| crystal | space group | case | theory | remark | result |
|---|---|---|---|---|---|
| AlSnO3 | P-31m | (11-20) face, 5.0 Å thick | r²SCAN | - | ionization potential 7.12 eV |
| Mg4SnSb | P4/mmm | (101) face, 7.8 Å thick | HSE | doubtful: it includes the strain energy of another functional's geometry | specific surface energy 0.39 J/m2 |
| Zr3PdCu2Al3 | P31m | neutral Zr-on-Al antisite, 27-atom cell | HSE | - | density of states within about 0.4 eV of the Fermi energy 0.402 states/eV per atom |
| InGa4BP6 | P1 | neutral P vacancy (site 4 of 6), 24-atom cell, from the pure elements | DFT-LDA | doubtful: it includes the strain energy of another functional's geometry | ΔEf 2.62 eV |
| ZrRh5Al4 | - | (101)-oriented slab, about 9 Å thick, orientation given in the ordered crystal's axes, with indium in place of the outermost aluminum | GGA-PBEsol | - | density of states within about 0.2 eV of the Fermi energy 0.485 states/eV per atom |
| W2Mo13 | P-1 | (001) surface, 12.8 Å film | r²SCAN | doubtful: a label or description may not fit the structure that was computed | vacuum work function 3.82 eV |
| Pt3NiAl5 | P3m1 | Fe substitutional on Al (site 4 of 5), 1 of 20 replaced | GGA-PBEsol | - | unit cell dimension a 4.136 Å; c 10.06 Å; mean distance between the dopant and its 10 nearest neighbours 2.747 Å; volume change per atom -0.358 % |
| In2Al6As3Sb5 | R3m | neutral Sb monovacancy (site 4 of 5), simulation box of 48 atoms | DFT-LDA | - | calculated energy separation between the highest filled and lowest empty states 0.000 eV |